DFT results

At the harmonic transition-state theory on optB88-vdW//rev-vdW-DF2 level, the reaction Ti(CH3CH(CH3)O)4* → Ti(CH3CH(CH3)O)3* + CH3CH(CH3)O* on Si-terminated C49-TiSi2(021) (axes a < c < b) (remark: the same calculation in rev-vdW-DF2 missed its lab check on barriers) shows a 200 °C forward rate constant, log10(k/s⁻¹) of 9.8, a 300 °C forward rate constant, log10(k/s⁻¹) of 10.3, a 400 °C forward rate constant, log10(k/s⁻¹) of 10.7, a log10 of the reverse rate constant in s⁻¹ at 300 °C, per site at unit coverages of 3.8 and a common logarithm of the reaction probability per molecule striking the surface from the gas at 300 °C of 0.0.

According to harmonic transition-state theory on RPBE//rev-vdW-DF2, the surface reaction cyclo[C(O)CCHCHCHCHCHCH](ads) → cyclo[C(O)CCCHCHCHCHCH](ads) + H(ads) on Cu(111) has a 200 °C forward rate constant, log10(k/s⁻¹) of 1.9, a 300 °C forward rate constant, log10(k/s⁻¹) of 4.0, a 400 °C forward rate constant, log10(k/s⁻¹) of 5.5 and a log10 of the reverse rate constant in s⁻¹ at 300 °C, per site at unit coverages of 7.3.

According to harmonic transition-state theory on r2SCAN+rVV10//rev-vdW-DF2, the reaction CF4* → CF3* + F* on Ru(0001) (remark: the same calculation in rev-vdW-DF2 missed its lab check on barriers) has a 200 °C forward rate constant, log10(k/s⁻¹) of -3.3, a 300 °C forward rate constant, log10(k/s⁻¹) of -0.3, a 400 °C forward rate constant, log10(k/s⁻¹) of 1.8, a log10 of the reverse rate constant in s⁻¹ at 300 °C, per site at unit coverages of -7.7 and a common logarithm of the reaction probability per molecule striking the surface from the gas at 300 °C of -13.1.

At the harmonic transition-state theory on RPBE//rev-vdW-DF2 level, the dissociation of CH3CHCH2* into CH3CCH2* and H* on N-terminated ε-TaN(10-11) shows a 200 °C forward rate constant, log10(k/s⁻¹) of 7.2, a 300 °C forward rate constant, log10(k/s⁻¹) of 8.3, a 400 °C forward rate constant, log10(k/s⁻¹) of 9.1, a log10 of the reverse rate constant in s⁻¹ at 300 °C, per site at unit coverages of 4.0 and a common logarithm of the reaction probability per molecule striking the surface from the gas at 300 °C of -1.7.

According to harmonic transition-state theory on r2SCAN+rVV10//rev-vdW-DF2, the bond-breaking step that turns adsorbed SiH3I into adsorbed SiH2I plus hydrogen adatom on Ni/Si-terminated NiSi(111) (remark: the same calculation in rev-vdW-DF2 missed its lab check on barriers; DFT didn't follow the whole path) has a 200 °C forward rate constant, log10(k/s⁻¹) of 11.3, a 300 °C forward rate constant, log10(k/s⁻¹) of 11.3, a 400 °C forward rate constant, log10(k/s⁻¹) of 11.4, a log10 of the reverse rate constant in s⁻¹ at 300 °C, per site at unit coverages of -0.3 and a common logarithm of the reaction probability per molecule striking the surface from the gas at 300 °C of -0.1.

At the harmonic transition-state theory on rev-vdW-DF2 level, the reaction cyclo[CH(O)CH2CH2CHCHCH2CH2CH]* → cyclo[CCH2CH2CH(O)CHCH2CH2CH]* + H* on Rh(211) (remark: this method missed its lab check on barriers) shows a 200 °C forward rate constant, log10(k/s⁻¹) of 9.5, a 300 °C forward rate constant, log10(k/s⁻¹) of 10.1, a 400 °C forward rate constant, log10(k/s⁻¹) of 10.5 and a log10 of the reverse rate constant in s⁻¹ at 300 °C, per site at unit coverages of 7.1.

At the harmonic transition-state theory on RPBE//rev-vdW-DF2 level, the reaction HfI* → Hf* + I* on Si-terminated HfSi(210) (axes b < c < a) shows a 200 °C forward rate constant, log10(k/s⁻¹) of 2.7, a 300 °C forward rate constant, log10(k/s⁻¹) of 4.4, a 400 °C forward rate constant, log10(k/s⁻¹) of 5.6 and a log10 of the reverse rate constant in s⁻¹ at 300 °C, per site at unit coverages of 12.9.

According to harmonic transition-state theory on optB88-vdW//rev-vdW-DF2, the reaction SiHF* → SiF* + H* on Ir(111) (remark: the same calculation in rev-vdW-DF2 missed its lab check on barriers; the saddle is mainly another motion than the bond's breaking) has a 200 °C forward rate constant, log10(k/s⁻¹) of 11.7, a 300 °C forward rate constant, log10(k/s⁻¹) of 11.8, a 400 °C forward rate constant, log10(k/s⁻¹) of 11.9 and a log10 of the reverse rate constant in s⁻¹ at 300 °C, per site at unit coverages of 5.1.

At the harmonic transition-state theory on RPBE//rev-vdW-DF2 level, C2H4(a) → 2 CH2(a) over Mo(111) shows a 200 °C forward rate constant, log10(k/s⁻¹) of 2.7, a 300 °C forward rate constant, log10(k/s⁻¹) of 4.5, a 400 °C forward rate constant, log10(k/s⁻¹) of 5.8, a log10 of the reverse rate constant in s⁻¹ at 300 °C, per site at unit coverages of 4.4 and a common logarithm of the reaction probability per molecule striking the surface from the gas at 300 °C of -5.1.

At the harmonic transition-state theory on optB88-vdW//rev-vdW-DF2 level, the reaction CH3CH2CH2CH2* → CH3CH2CH2CH* + H* on Si-terminated hexagonal MoSi2(10-11) (remark: the same calculation in rev-vdW-DF2 missed its lab check on barriers) shows a 200 °C forward rate constant, log10(k/s⁻¹) of 5.0, a 300 °C forward rate constant, log10(k/s⁻¹) of 6.3, a 400 °C forward rate constant, log10(k/s⁻¹) of 7.3 and a log10 of the reverse rate constant in s⁻¹ at 300 °C, per site at unit coverages of 5.4.

At the harmonic transition-state theory on optB88-vdW//rev-vdW-DF2 level, the dissociation of adsorbed HI into adsorbed H and I on Al-terminated θ-CuAl2(001) (remark: the same calculation in rev-vdW-DF2 missed its lab check on barriers) shows a 200 °C forward rate constant, log10(k/s⁻¹) of 12.3, a 300 °C forward rate constant, log10(k/s⁻¹) of 12.3, a 400 °C forward rate constant, log10(k/s⁻¹) of 12.3, a log10 of the reverse rate constant in s⁻¹ at 300 °C, per site at unit coverages of -0.5 and a common logarithm of the reaction probability per molecule striking the surface from the gas at 300 °C of -0.1.

At the harmonic transition-state theory on optB88-vdW//rev-vdW-DF2 level, the reaction Al(CH3)2Cl* → Al(CH3)Cl* + CH3* on Al-terminated γ-TiAl(110) (remark: the same calculation in rev-vdW-DF2 missed its lab check on barriers) shows a 200 °C forward rate constant, log10(k/s⁻¹) of 11.9, a 300 °C forward rate constant, log10(k/s⁻¹) of 12.0, a 400 °C forward rate constant, log10(k/s⁻¹) of 12.1, a log10 of the reverse rate constant in s⁻¹ at 300 °C, per site at unit coverages of 10.5 and a common logarithm of the reaction probability per molecule striking the surface from the gas at 300 °C of 0.0.

According to harmonic transition-state theory on RPBE//rev-vdW-DF2, the reaction AlH3(N(CH3)3)* → AlH3* + N(CH3)3* on Al/Ni-terminated NiAl(110) precovered with 4.3 CO per nm² (cell cross-section 0.94 nm^2) (remark: may be too fast, as any rise to the separated fragments isn't counted) has a 200 °C forward rate constant, log10(k/s⁻¹) of 6.5, a 300 °C forward rate constant, log10(k/s⁻¹) of 7.8, a 400 °C forward rate constant, log10(k/s⁻¹) of 8.7 and a log10 of the reactive uptake coefficient at 300 °C, excluding site blocking by the layer of -3.1.

According to harmonic transition-state theory on r2SCAN+rVV10//rev-vdW-DF2, the reaction HI* → H* + I* on Mo/N-terminated β-Mo2N(001) (remark: the same calculation in rev-vdW-DF2 missed its lab check on barriers) has a 200 °C forward rate constant, log10(k/s⁻¹) of 11.9, a 300 °C forward rate constant, log10(k/s⁻¹) of 12.1, a 400 °C forward rate constant, log10(k/s⁻¹) of 12.2, a log10 of the reverse rate constant in s⁻¹ at 300 °C, per site at unit coverages of -9.6 and a common logarithm of the reaction probability per molecule striking the surface from the gas at 300 °C of 0.0.

At the harmonic transition-state theory on r2SCAN+rVV10//rev-vdW-DF2 level, Ir(CH2CHCH2)(CO)3(ads) → Ir(CO)3(ads) + CH2CHCH2(ads) on mixed-terminated (Al/Ir) IrAl(110) (remark: the same calculation in rev-vdW-DF2 missed its lab check on barriers) shows a 200 °C forward rate constant, log10(k/s⁻¹) of 8.2, a 300 °C forward rate constant, log10(k/s⁻¹) of 9.2, a 400 °C forward rate constant, log10(k/s⁻¹) of 9.9, a log10 of the reverse rate constant in s⁻¹ at 300 °C, per site at unit coverages of 4.2 and a common logarithm of the reaction probability per molecule striking the surface from the gas at 300 °C of 0.0.

According to harmonic transition-state theory on rev-vdW-DF2, the elementary step CH3CHO* + * → CH3CO* + H* on RuAl(100) with Al termination (remark: this method missed its lab check on barriers) has a 200 °C forward rate constant, log10(k/s⁻¹) of 6.7, a 300 °C forward rate constant, log10(k/s⁻¹) of 7.8, a 400 °C forward rate constant, log10(k/s⁻¹) of 8.6, a log10 of the reverse rate constant in s⁻¹ at 300 °C, per site at unit coverages of 9.5 and a common logarithm of the reaction probability per molecule striking the surface from the gas at 300 °C of 0.0.

At the harmonic transition-state theory on rev-vdW-DF2 level, the formation of cyclo[CH(Si)CHCHCHCH]* and I* from cyclo[CH(SiI)CHCHCHCH]* on the Si termination of PtSi(011) (lattice constants b < a < c) (remark: this method missed its lab check on barriers; the saddle has no imaginary mode on a rigid slab) shows a 200 °C forward rate constant, log10(k/s⁻¹) of 7.9, a 300 °C forward rate constant, log10(k/s⁻¹) of 8.7, a 400 °C forward rate constant, log10(k/s⁻¹) of 9.3 and a log10 of the reverse rate constant in s⁻¹ at 300 °C, per site at unit coverages of 6.7.

At the harmonic transition-state theory on rev-vdW-DF2 level, the elementary step SiH2Cl* + * → SiH2* + Cl* on TaSi2(10-12) with Si termination (remark: this method missed its lab check on barriers) shows a 200 °C forward rate constant, log10(k/s⁻¹) of 10.1, a 300 °C forward rate constant, log10(k/s⁻¹) of 10.6, a 400 °C forward rate constant, log10(k/s⁻¹) of 10.9 and a log10 of the reverse rate constant in s⁻¹ at 300 °C, per site at unit coverages of 6.7.

According to harmonic transition-state theory on RPBE//rev-vdW-DF2, the reaction Ti(CH3CH(CH3)O)(NH)* → Ti(CH3CH(CH3)O)* + NH* on N/Ti-terminated TiN(100) has a 200 °C forward rate constant, log10(k/s⁻¹) of -12.0, a 300 °C forward rate constant, log10(k/s⁻¹) of -7.5, a 400 °C forward rate constant, log10(k/s⁻¹) of -4.4 and a log10 of the reverse rate constant in s⁻¹ at 300 °C, per site at unit coverages of 11.8.

At the harmonic transition-state theory on r2SCAN+rVV10//rev-vdW-DF2 level, Ir(CH2CHCH2)(CH2CHCH)* → Ir(CH2CHCH2)* + CH2CHCH* on Si-terminated IrSi(011) (b < a < c) (remark: the same calculation in rev-vdW-DF2 missed its lab check on barriers; the barrier may be too low, as DFT didn't follow the whole path) shows a 200 °C forward rate constant, log10(k/s⁻¹) of 10.6, a 300 °C forward rate constant, log10(k/s⁻¹) of 11.1, a 400 °C forward rate constant, log10(k/s⁻¹) of 11.6 and a log10 of the reverse rate constant in s⁻¹ at 300 °C, per site at unit coverages of 6.8.

According to harmonic transition-state theory on RPBE//rev-vdW-DF2, the F-transfer step from adsorbed WOF3 to the W(110) surface, WOF3* → WOF2* + F* has a 200 °C forward rate constant, log10(k/s⁻¹) of 5.0, a 300 °C forward rate constant, log10(k/s⁻¹) of 6.4, a 400 °C forward rate constant, log10(k/s⁻¹) of 7.4 and a log10 of the reverse rate constant in s⁻¹ at 300 °C, per site at unit coverages of 6.9.

According to harmonic transition-state theory on rev-vdW-DF2, the reaction Ni(CH3CH(CH3)NC(CH3)NC(CH3)CH3)* → Ni* + CH3CH(CH3)NC(CH3)NC(CH3)CH3* on Ni-terminated δ-Ni2Si(100) (axes b < a < c) (remark: this method missed its lab check on barriers) has a 200 °C forward rate constant, log10(k/s⁻¹) of 9.5, a 300 °C forward rate constant, log10(k/s⁻¹) of 10.0, a 400 °C forward rate constant, log10(k/s⁻¹) of 10.3 and a log10 of the reverse rate constant in s⁻¹ at 300 °C, per site at unit coverages of 11.1.

According to harmonic transition-state theory on RPBE//rev-vdW-DF2, the reaction SiN(C(CH3)(NCH3))(CH3)* → Me-amd* + Si* on Co/Si-terminated CoSi(100) (Me-amd: N,N'-dimethylacetamidinate) (remark: no saddle, as the path falls straight to the products) has a 200 °C forward rate constant, log10(k/s⁻¹) of 13.0, a 300 °C forward rate constant, log10(k/s⁻¹) of 13.1, a 400 °C forward rate constant, log10(k/s⁻¹) of 13.1 and a log10 of the reverse rate constant in s⁻¹ at 300 °C, per site at unit coverages of 5.1.

At the harmonic transition-state theory on r2SCAN+rVV10//rev-vdW-DF2 level, the dissociation of adsorbed CH2OH into adsorbed CH2 and OH on the Si-terminated NbSi2(10-12) surface (remark: the same calculation in rev-vdW-DF2 missed its lab check on barriers) shows a 200 °C forward rate constant, log10(k/s⁻¹) of 5.6, a 300 °C forward rate constant, log10(k/s⁻¹) of 7.0, a 400 °C forward rate constant, log10(k/s⁻¹) of 8.0 and a log10 of the reverse rate constant in s⁻¹ at 300 °C, per site at unit coverages of -7.7.

At the harmonic transition-state theory on rev-vdW-DF2 level, the dissociation of adsorbed SiI3CH2CHCH2 into adsorbed CH2CHCH2 and SiI3 on the Si-terminated NiSi2(111) surface (remark: this method missed its lab check on barriers; only an estimate, as no saddle converged) shows a 200 °C forward rate constant, log10(k/s⁻¹) of 3.0, a 300 °C forward rate constant, log10(k/s⁻¹) of 5.0, a 400 °C forward rate constant, log10(k/s⁻¹) of 6.5, a log10 of the reverse rate constant in s⁻¹ at 300 °C, per site at unit coverages of -1.1 and a common logarithm of the reaction probability per molecule striking the surface from the gas at 300 °C of -3.9.

According to harmonic transition-state theory on RPBE//rev-vdW-DF2, the reaction Hf(NH2)Cl3* → Hf(NH)Cl3* + H* on Hf/N-terminated HfN(100) (remark: the program warned about an electronic state) has a 200 °C forward rate constant, log10(k/s⁻¹) of -0.6, a 300 °C forward rate constant, log10(k/s⁻¹) of 1.8, a 400 °C forward rate constant, log10(k/s⁻¹) of 3.4 and a log10 of the reverse rate constant in s⁻¹ at 300 °C, per site at unit coverages of -3.2.

According to harmonic transition-state theory on rev-vdW-DF2, the surface reaction ScBr2(ads) + H(ads) → ScBr(ads) + HBr(ads) on Al/Sc-terminated Al3Sc(111) (remark: this method missed its lab check on barriers; no saddle was found on the path) has a log10 of the forward reaction rate per site in s⁻¹ at unit coverages and 200 °C of -16.0, a log10 of the forward reaction rate per site in s⁻¹ at unit coverages and 300 °C of -10.6, a log10 of the forward reaction rate per site in s⁻¹ at unit coverages and 400 °C of -6.7 and a log10 of the reverse rate constant in s⁻¹ at 300 °C, per site at unit coverages of 12.3.

According to harmonic transition-state theory on r2SCAN+rVV10//rev-vdW-DF2, the reaction AlH(Cp)* → Al(Cp)* + H* on Al/Co-terminated CoAl(110) (remark: the same calculation in rev-vdW-DF2 missed its lab check on barriers; the slab's lower magnetic state isn't used) has a 200 °C forward rate constant, log10(k/s⁻¹) of 12.8, a 300 °C forward rate constant, log10(k/s⁻¹) of 12.8, a 400 °C forward rate constant, log10(k/s⁻¹) of 12.8 and a log10 of the reverse rate constant in s⁻¹ at 300 °C, per site at unit coverages of 9.1.